{"compound": "the reaction Ir(CH2CHCHCH2)(Cp)* + O* → Ir(cyclo[CCHCHCHCH])(CH2CHCHCH2)* + OH* on Ir(100)", "method": "RPBE//rev-vdW-DF2", "E_act vs. separately adsorbed reactants [eV]": 0.36}
{"compound": "reaction Pt(CH2CHCH2)2* + H* → Pt(CH2CHCH2)* + CH3CHCH2* on Si-terminated PtSi(011) (axes b < a < c) precovered with 2.5 H per nm²", "system": "periodic surface cell of 1.58 square nanometres", "method": "optB88-vdW//rev-vdW-DF2", "remark": "the same calculation in rev-vdW-DF2 missed its lab check on clean surfaces' barriers; the barrier may be too low, as DFT didn't follow the whole path; DFT didn't follow the whole path", "E_act vs. separately adsorbed reactants [eV]": 1.79}
{"compound": "the reaction MoNBr* + H* → MoN* + HBr* on Mo/N-terminated β-Mo2N(001)", "method": "rev-vdW-DF2", "remark": "this method missed its lab check; the path's real top is probably higher; only an estimate, as no saddle converged; the top lies below the separated reactants or products", "E_act vs. separately adsorbed reactants [eV]": 2.58}
{"compound": "reaction Ru(acac)3* + O* → Ru(acac)2* + CH3C(O)2CHC(CH3)O* on Ru(10-15) precovered with 5.9 O per nm²", "system": "1.69 nm² cell, acac: acetylacetonate", "method": "RPBE//rev-vdW-DF2", "remark": "the layer rearranges into a higher form than its reference, and a lower one may exist; the search may have missed a lower arrangement of the layer; the barrier may be too low, as DFT didn't follow the whole path; DFT didn't follow the whole path", "E_act vs. separately adsorbed reactants [eV]": 2.04}
{"compound": "reaction Rh(EtCp)(cod)* + O* → Rh(cyclo[C(CHCH3)CHCHCHCH])(cod)* + OH* on Rh(211)", "system": "cod: 1,5-cyclooctadiene", "method": "RPBE//rev-vdW-DF2", "remark": "an adsorbate's ring lies on the surface, and has nearly left its metal; the barrier may be far too high, as the path may not begin at the reactant's lowest pose", "E_act vs. separately adsorbed reactants [eV]": 1.80}
{"compound": "the reaction Zr(CH3)Cl3* + H* → ZrCl3* + CH4* on Al-terminated D023-ZrAl3(110)", "method": "optB88-vdW//rev-vdW-DF2", "remark": "the same calculation in rev-vdW-DF2 missed its lab check", "E_act vs. separately adsorbed reactants [eV]": 0.97}
{"compound": "the reaction RuH* + H* → Ru* + H2* on Al/Ru-terminated RuAl(110)", "method": "RPBE//rev-vdW-DF2", "remark": "the path's real top is probably higher; only an estimate, as no saddle converged", "E_act vs. separately adsorbed reactants [eV]": 0.83}
{"compound": "reaction Al(CH3CH(CH2)CH3)3* + CuI* → Al(CH3CH(CH2)CH3)3I* + Cu* on Al/Cu-terminated η2-CuAl(001) (axes b < c < a)", "method": "r²SCAN+rVV10//rev-vdW-DF2", "remark": "the same calculation in rev-vdW-DF2 missed its lab check; a pose with a barely broken bond is lower; only an estimate, as no saddle converged; the top lies below the separated reactants or products", "E_act vs. separately adsorbed reactants [eV]": 0.75}
{"compound": "*HfBr4 + *H → *HfBr3 + *HBr over Si-terminated HfSi(210) (cell axes b < c < a)", "method": "RPBE//rev-vdW-DF2", "remark": "the saddle is only one stage's, and another may be higher; DFT didn't follow the whole path", "E_act vs. separately adsorbed reactants [eV]": 1.90}
{"compound": "reaction Si3H8* + I* → SiH3SiH2SiH2* + HI* on Si-terminated TaSi2(10-12) precovered with 6.5 I per nm²", "system": "periodic surface cell of 1.53 square nanometres", "method": "rev-vdW-DF2", "remark": "this method missed its lab check on clean surfaces' barriers; the surface itself rearranges; an adsorbed state may be short-lived; it may split as it lands; the barrier may be too high, as the path starts above the reactants' lowest state; the layer rearranges into a higher form than its reference, and a lower one may exist; the search may have missed a lower arrangement of the layer; a lower path, on which other bonds change too, may exist", "E_act vs. separately adsorbed reactants [eV]": 2.25}
{"compound": "reaction Hf(CH3O)(MeCp)2(NH2)* + H* → Hf(MeCp)2(NH2)* + CH3OH* on Hf/N-terminated HfN(100)", "method": "r²SCAN+rVV10//rev-vdW-DF2", "remark": "the same calculation in rev-vdW-DF2 missed its lab check; the barrier may be too low, as DFT didn't follow the whole path; the barrier may be far too high, as the path may not begin at the reactant's lowest pose", "E_act vs. separately adsorbed reactants [eV]": 3.51}
{"compound": "reaction Ni(dmap)2* + H* → Ni(dmap)* + Hdmap* on Al-terminated Ni2Al3(10-11)", "system": "Hdmap: 1-dimethylamino-2-propanol, dmap: 1-dimethylamino-2-propoxide", "method": "RPBE//rev-vdW-DF2", "remark": "the barrier may be far too high, as the path may not begin at the reactant's lowest pose; an earlier saddle may be higher", "E_act vs. separately adsorbed reactants [eV]": 1.87}
{"compound": "reaction Si3H8* + I* → SiH3SiH2SiH2* + HI* on Si-terminated Mo3Si(110) precovered with 5.9 I per nm²", "system": "periodic surface cell of 1.35 square nanometres", "method": "RPBE//rev-vdW-DF2", "remark": "it may split as it lands; the layer rearranges into a higher form than its reference, and a lower one may exist", "E_act vs. separately adsorbed reactants [eV]": 2.65}
{"compound": "the reaction Pt(CH2CHCH2)2* + O* → Pt(CH2CHCH2)(CH2CCH2)* + OH* on Pt(111)", "method": "optB88-vdW//rev-vdW-DF2", "remark": "the same calculation in rev-vdW-DF2 missed its lab check", "E_act vs. separately adsorbed reactants [eV]": 1.36}
{"compound": "elementary step MoI4* + SiCl3* → MoI3* + SiCl3I* on Si-terminated Mo5Si3(110)", "method": "r²SCAN+rVV10//rev-vdW-DF2", "remark": "the same calculation in rev-vdW-DF2 missed its lab check; only an estimate, as no saddle converged", "E_act vs. separately adsorbed reactants [eV]": 2.91}
{"compound": "step TaBr5* + Al* → TaBr4* + AlBr* on Al-terminated Al3Ta(110) at a pre-existing Al coverage of 17.2 per nm²", "system": "periodic surface cell of 1.4 square nanometres", "method": "optB88-vdW//rev-vdW-DF2", "remark": "the same calculation in rev-vdW-DF2 missed its lab check on clean surfaces' barriers; the saddle has no imaginary mode on a rigid slab", "E_act vs. separately adsorbed reactants [eV]": 0.37}